Simulation summary

formula	symmetry	system	theory	result
NaLiY2S4	P-1	P-1-ordered	MACE-MPA-0+D3(BJ) (machine-learned potential)	arithmetic mean of the Voigt and Reuss shear moduli 34.69 GPa; Young's modulus E in the Hill approximation 85.60 GPa; highest Γ-point phonon frequency of the simulation cell 318.4 cm⁻¹; configurational energy (C2/m ordering taken as zero) 18.91 meV per atom; ν_VRH 0.234; longitudinal wave velocity of the polycrystalline aggregate 5.434 km/s
Ti2CoAuP2	Pmn21	-	PET-OMat-S (machine-learned potential)	arithmetic mean of the Voigt and Reuss shear moduli 44.78 GPa; Young's modulus E in the Hill approximation 120.7 GPa